Simulation summary

Within PBEsol+U, Eu2TiO4 [I4/mmm] is found to have a net magnetic moment of 1.99 μB per atom.

V2TaNbO8 [C222] (-4.5% biaxial strain in the (001) plane, other dimensions held) was studied in PBE, where its net magnetic moment equals 0.31 μB per atom.

HfFe6Ga6 [Immm] (+1.5% biaxial strain in the (001) plane) was studied in LDA, where its net magnetic moment equals 0.73 μB per atom.

Pb2FeN2 [I4/mmm] was studied in PBEsol (remark: not the ground state), where its net magnetic moment equals 0.64 μB per atom.

Within LAK, Co2FeAl [Fm-3m] is found to have a net magnetic moment of 1.26 μB per atom. Measurements on it find a saturation moment per atom of 1.32 μB (low temperature compared to Tc, SQUID magnetometry).

A two-dimensional structure of CrAlBr6 (fixed CrFeBr6 cell) was studied in HSE06, where its net magnetic moment equals 0.38 μB per atom.

Within PBE, MoMnB8 [P2/m] is found to have a net magnetic moment of 0.07 μB per atom.

Within PBE, Cd4Mn2Se3Te3 [Pm] (-3.6% (001) biaxial strain) is found to have a net magnetic moment of 0.83 μB per atom.

Within optB86b-vdW, Sr2ScReO6 [Fm-3m] (+2.25% (001) biaxial strain) (remark: doubtful) is found to have a net magnetic moment of 0.09 μB per atom.

Within HSE06, CoPb2TeO6 [Fm-3m] (remark: not the ground state) is found to have a net magnetic moment of 0.30 μB per atom.

Within r²SCAN, Mn2VCr3O8 [C2/m] is found to have a net magnetic moment of 0.07 μB per atom.

cerium(III) vanadate [I41/amd] was studied in PBE, where its net magnetic moment equals 0.17 μB per atom.

Within PBE, Fe9Co7 [Pm-3m] (-1.6% axial strain in the [110] direction) is found to have a net magnetic moment of 2.29 μB per atom.

Within HSE06, a two-dimensional structure of CdMnCl4 (in-plane uniaxial ε = -1%, ⊥ shortest lattice translation) is found to have a net magnetic moment of 0.83 μB per atom.

Within AM05, NaCrN2 [I-42d] is found to have a net magnetic moment of 0.19 μB per atom.

CoCu3 [Cmmm] (+3% axial strain in the [100] direction) was studied in rSCAN, where its net magnetic moment equals 0.46 μB per atom.

rubidium tetrachlorocuprate(II) [Cmce] (-1% (001) biaxial strain) was studied in PBEsol, where its net magnetic moment equals 0.13 μB per atom.

LiSbVO4 [P4322] was studied in PBE+U, where its net magnetic moment equals 0.14 μB per atom.

Within optB88-vdW, Cr2NiO3 [P-3m1] is found to have a net magnetic moment of 0.00 μB per atom.

ThCr2Si2-type SrCo2P2 [I4/mmm] was studied in TPSS, where its net magnetic moment equals 0.16 μB per atom.

SrCaTiMnO6 [Pmmm] was studied in PBEsol, where its net magnetic moment equals 0.30 μB per atom.

Sr2TiRuO6 [P4/mmm] was studied in PBEsol, where its net magnetic moment equals 0.05 μB per atom.

Ti6Co3Al7 [Pmm2] (under 15 GPa) was studied in PBEsol, where its net magnetic moment equals 0.00 μB per atom.

Within PW91, Co2RuAl [Fm-3m] is found to have a net magnetic moment of 1.02 μB per atom.